First-principles data

| crystal | case | method | remark | core-level C 1s binding-energy shift (relative to C bonded to H and 2 C in gaseous pyridine, 1.39 and 1.39 Å from its heavy neighbours) [eV] |
|---|---|---|---|---|
| amorphous SiO₂ bearing 4.1 OH groups per square nanometer | C atom (in a molecule with no bond to the surface; bonded to H and 2 C; one of 3 alike) of intact adsorbed pyridine, coverage 0.69 per nm² | PBEsol ΔSCF on r²SCAN+rVV10 geometries | not checked against measurements; one small patch, and a learned potential made the glass; the surface is metastable, as it has a lower form | -0.20 |